Computed values

We ran r²SCAN on tetragonal CoNiCu (P4/nmm, no. 129) and found that its average Bader charge of Co is 0.08 e, its average Bader charge of Ni is -0.10 e and its average Bader charge of Cu is 0.01 e.